rVV10 predicts that MgBiSbF8 in Cm has a shear modulus (Hill average) of 22.82 GPa, a Young's modulus (Hill average) of 61.28 GPa, a highest zone-centre vibration of the computed cell of 522.1 cm⁻¹ and a Poisson's ratio (Hill average) of 0.343. PET-OMAD-S (machine-learned potential) gives Li2CdGeS2Se2 in C2, no. 5 a shear modulus (Hill average) of 16.16 GPa, a Young's modulus (Hill average) of 42.65 GPa, a Poisson's ratio (Hill average) of 0.320, a longitudinal speed of sound in a polycrystal of 3.945 km/s, a transverse speed of sound in a polycrystal of 2.030 km/s and an elastic Debye temperature of 240.5 K. MACE-MPA-0 (machine-learned potential) gives Lu3ScTi2Co6 in Cm a shear modulus (Hill average) of 46.03 GPa, a Young's modulus (Hill average) of 119.8 GPa, a highest zone-centre vibration of the computed cell of 242.8 cm⁻¹, an energy of mixing from Sc2TiCo3 and Lu2TiCo3 in the Cmmm structure of 5.107 meV/atom, a Poisson's ratio (Hill average) of 0.301 and a longitudinal speed of sound in a polycrystal of 4.233 km/s. PET-OMAD-S (machine-learned potential) gives Ga2AlAsS3 in Cm, no. 8 a shear modulus (Hill average) of 22.68 GPa, a Young's modulus (Hill average) of 56.47 GPa, a highest zone-centre vibration of the computed cell of 493.1 cm⁻¹, a Poisson's ratio (Hill average) of 0.245, a longitudinal speed of sound in a polycrystal of 4.315 km/s and a transverse speed of sound in a polycrystal of 2.509 km/s. GFN1-xTB (tight binding) gives Ga2AlP2As in P-3m1, no. 164 a shear modulus (Hill average) of 32.39 GPa, a Young's modulus (Hill average) of 85.50 GPa, an elastic constant C11 of 124.7 GPa, an elastic constant C12 of 57.28 GPa, an elastic constant C13 of 58.14 GPa and an elastic constant C33 of 115.1 GPa. PET-OMAD-S (machine-learned potential) predicts that YRhCuSi2 in I-4m2, no. 119 has a shear modulus (Hill average) of 57.78 GPa, a Young's modulus (Hill average) of 151.6 GPa, an elastic constant C11 of 192.9 GPa, an elastic constant C12 of 78.76 GPa, an elastic constant C13 of 116.3 GPa and an elastic constant C33 of 212.4 GPa. PET-OMat-S (machine-learned potential) gives TiRh2Al3 in P4/mmm a shear modulus (Hill average) of 83.99 GPa, a Young's modulus (Hill average) of 211.6 GPa, an elastic constant C11 of 261.7 GPa, an elastic constant C12 of 81.61 GPa, an elastic constant C13 of 108.5 GPa and an elastic constant C33 of 203.6 GPa. PET-OMat-S+D3(BJ) (machine-learned potential) predicts that Na2ThBr5Cl in Cm, no. 8 has a shear modulus (Hill average) of 6.02 GPa, a Young's modulus (Hill average) of 15.42 GPa, a highest zone-centre vibration of the computed cell of 250.9 cm⁻¹, an energy of mixing from Na2ThBr6 and Na2ThCl6 in the P-31m structure of 1.089 meV/atom and a Poisson's ratio (Hill average) of 0.281. Stillinger-Weber (force field) gives CdZn5STe5 in Cm a shear modulus (Hill average) of 24.08 GPa, a Young's modulus (Hill average) of 63.88 GPa, a highest zone-centre vibration of the computed cell of 404.6 cm⁻¹, a Poisson's ratio (Hill average) of 0.326, a longitudinal speed of sound in a polycrystal of 4.103 km/s and a transverse speed of sound in a polycrystal of 2.083 km/s. PBEsol gives Ga4N3P in Cm, no. 8 a shear modulus (Hill average) of 78.42 GPa, a Young's modulus (Hill average) of 198.7 GPa, a Poisson's ratio (Hill average) of 0.267, a Vickers hardness (empirical estimate) of 11.84 GPa, a longitudinal speed of sound in a polycrystal of 6.707 km/s and a transverse speed of sound in a polycrystal of 3.784 km/s. SevenNet-0 (machine-learned potential) predicts that Ni3Ag in Pm-3m has a shear modulus (Hill average) of 44.42 GPa, a Young's modulus (Hill average) of 121.9 GPa, an elastic constant C11 of 190.3 GPa, an elastic constant C12 of 143.4 GPa, an elastic constant C44 of 68.03 GPa and a Poisson's ratio (Hill average) of 0.372. PET-OMat-S (machine-learned potential) predicts that Ca2La4Pd3Pt3 in I4/mmm, no. 139 has a shear modulus (Hill average) of 20.75 GPa, a Young's modulus (Hill average) of 56.17 GPa, a highest zone-centre vibration of the computed cell of 187.2 cm⁻¹, an energy of mixing from CaLa2Pd3 and CaLa2Pt3 in the P4/mmm structure of -7.805 meV/atom, a Poisson's ratio (Hill average) of 0.353 and a longitudinal speed of sound in a polycrystal of 3.206 km/s. PET-OMat-S (machine-learned potential) gives Rh5Ge3 in Cmmm, no. 65 a shear modulus (Hill average) of 73.52 GPa, a Young's modulus (Hill average) of 194.6 GPa, a Poisson's ratio (Hill average) of 0.324, a longitudinal speed of sound in a polycrystal of 5.165 km/s, a transverse speed of sound in a polycrystal of 2.637 km/s and an elastic Debye temperature of 361.7 K. MACE-MPA-0 (machine-learned potential) gives Rh4Ni2AlIn5 in I4/mmm a shear modulus (Hill average) of 45.49 GPa, a Young's modulus (Hill average) of 123.1 GPa, an elastic constant C11 of 218.5 GPa, an elastic constant C12 of 76.39 GPa, an elastic constant C13 of 125.7 GPa and an elastic constant C33 of 161.1 GPa. PET-OMAD-S (machine-learned potential) gives Cs2ZrCl6 in P-3m1, no. 164 a shear modulus (Hill average) of 6.87 GPa, a Young's modulus (Hill average) of 17.55 GPa, an elastic constant C11 of 28.86 GPa, an elastic constant C12 of 9.90 GPa, an elastic constant C13 of 5.74 GPa and an elastic constant C33 of 20.56 GPa. PET-MAD-S 1.6 (machine-learned potential) gives Hf2CSe in R-3m, no. 166 a shear modulus (Hill average) of 114.5 GPa, a Young's modulus (Hill average) of 273.9 GPa, an elastic constant C11 of 298.4 GPa, an elastic constant C12 of 68.86 GPa, an elastic constant C13 of 74.08 GPa and an elastic constant C33 of 323.2 GPa.